DFT results

Q: What does transition-state theory on rev-vdW-DF2//r2SCAN+rVV10 give for the reaction Hf(OiPr)4 → C12H27HfO4* + H* (by C-H scission; Hf(OiPr)4 = tetraisopropoxohafnium) at a full inhibitor layer of aniline (bound by aniline → C6H6N* + ½ H2; 5.4 per nm²) on pristine Cu(111) (10 Pa gas pressure, 1.48 nm² cell) (remark: not checked against measurements; a higher saddle may lie on the way; a surface atom is drawn up, over an unknown barrier; an unconfirmed saddle; assumes that the H is carried off; the inhibitors move aside, over an unknown barrier; with estimated vibrations)?
A: The log₁₀ of the net reaction rate per surface site (s⁻¹) at 150 °C, side reactions ignored is -25.3, the log₁₀ of the net reaction rate per surface site (s⁻¹) at 250 °C, side reactions ignored is -21.3 and the log₁₀ of the net reaction rate per surface site (s⁻¹) at 350 °C, side reactions ignored is -18.5.

Q: What does CCSD(T)//ωB97X-D3(BJ) give for the gas-phase dissociative electron attachment e⁻ + IrCp(C2H4) → Ir(C2H4)⁻ + Cp (remark: not checked against measurements; a ground state's spin is unsure)?
A: The 0 K thermochemical threshold energy is 3.08 eV.

Task: estimate the HSE06 hybrid DFT result for As at the Si position in beta-silicon nitride (net magnetization 1 μB (q = -2), 0 μB (q = -3)) (remark: it has rearranged away from the named sites; one charge is never the lowest (negative U); such values missed their lab check).
Answer: relaxation energy in charge state -2, from the equilibrium geometry of charge state -3 1.19 eV, Huang-Rhys parameter for charge state -2, from the relaxed geometry of charge state -3 30, effective phonon energy ħΩ in charge state -2, along the -2/-3 configuration coordinate 35 meV, relaxation energy in charge state -3, from the equilibrium geometry of charge state -2 1.13 eV, Huang-Rhys parameter for charge state -3, from the relaxed geometry of charge state -2 29 and effective phonon energy ħΩ in charge state -3, along the -2/-3 configuration coordinate 34 meV

Task: estimate the r2SCAN meta-GGA result for Gd/Nb co-substituted Pca2₁ ZrO2 (Gd on 3.12% of cation sites, Nb on 3.12% of cation sites) (zero stress, single Zr30GdNbO64 SQS, homogeneous polarization switching via the tetragonal phase) (remark: the same calculation in r2SCAN+rVV10 missed its lab check; real films switch at far lower fields).
Answer: intrinsic coercive field from the maximum slope of the switching path, forward 9.2 MV/cm and Ec,int from the path's maximum slope, backward direction 9.2 MV/cm